Simulation summary

Crystal	System	Method	Remark	Result
missing O atom near the interface of amorphous SiO2 with amorphous InGaZnO4, atomistic model 2	5.4 Å into the amorphous SiO2 from interface 1, total charge 0, reaction: Si-Si + a free H atom → Si• + H-Si, or a bridge of H	HISS	one path at one site in one model; the start was held apart, and is no minimum; a doubtful saddle; no saddle lies above both ends; not checked against measurements	forward activation energy 0.00 eV
silicon dangling bond with three oxygen back bonds near the interface between SiO2 and Si(001) (model 2)	2.6 Å into the amorphous SiO2 from interface 1, total charge 0, reaction: Si-H + H′2 → Si-H′ + HH′	DFT (r2SCAN)	one path at one site in one model; the same calculation in HSE06 missed its lab check	forward activation energy 2.74 eV; reverse activation energy 2.71 eV; reaction energy, ΔE 0.03 eV
Si dangling bond backed by two C and one N near the nitrided SiO2/4H-SiC(11-20) interface	0.6 Å into the 4H-SiC from interface 2, total charge 0, reaction: Si• + HF → Si-F + H	hybrid DFT (HSE06)	one path at one site in one model; not checked against measurements	forward activation energy 0.78 eV; reverse activation energy 1.66 eV; reaction energy, ΔE -0.88 eV
oxygen vacancy (V_O) close to the interface between amorphous Al2O3 and amorphous InGaZn4O7	0.7 Å into the amorphous Al2O3 from interface 1, total charge +1, reaction: H in the O vacancy → the vacancy + H on a nearby anion	hybrid DFT (HSE06)	one path at one site in one model; not checked against measurements	forward activation energy 1.75 eV